Calculated properties

tungsten aluminum indium oxide W2AlInO8 [Cm, #8] by revTPSS (remark: doubtful: it includes the strain energy of another functional's geometry) => energy of mixing from WAlO4 and WInO4 in the C2/m structure 18.04 meV/atom
VPd3 intermetallic [Pm-3m, #221] by r2SCAN => lattice constant a 3.876 Å, density 10.56 g/cm³, mean distance to the nearest neighbour 2.741 Å, shortest distance between two atoms 2.741 Å
indium tin iodide InSnI3 [Cmcm, #63], Br atom occupying an I lattice site (site 2 of 2), 1 of 18 replaced by PET-OMat-S (machine-learned potential) => substitution energy -0.42 eV
LaTiAlGe2 [I-4m2], (100) surface, 10.2 Å film by mBEEF (remark: doubtful: it includes the strain energy of another functional's geometry) => surface energy 1.37 J/m2
Y2RhGa3 intermetallic [P6_3/mmc, #194] by r²SCAN+rVV10 => density of states within about 0.4 eV of the Fermi level 0.573 states/eV per atom
calcium platinum arsenide CaPtAs [Pmc2_1, #26], (110) surface, thickness t = 11.7 Å by PBEsol => electron affinity 3.62 eV
Ti2Al3 intermetallic [I4/mmm, #139] by PBEsol => formation energy -0.15 eV/atom
gallium aluminum selenide Ga3AlSe4 [P6_3mc, #186], neutral vacancy on the Se sublattice (site 4 of 4), relative to the pure elements, supercell of 48 atoms by rVV10 => formation energy 2.64 eV
EuFe4Al8 intermetallic [I4/mmm, #139], neutral vacancy on the Al sublattice (10-fold site), 26-site supercell by PBEsol => mean outward shift of the defect site's first shell of neighbours -0.040 Å, largest shift of a host atom 0.190 Å
GaAl6As7 [R3], Se substituting for As (site 1 of 3), 1 in 28 by LDA (remark: doubtful: it includes the strain energy of another functional's geometry) => substitution energy 0.23 eV
CaTlSCl [R3m] by HSE06 => electron effective mass 1.02 m_e
VIr8Ni2 intermetallic [C2/m, #12], (100) surface, thickness t = 13.0 Å by r2SCAN => work function 4.82 eV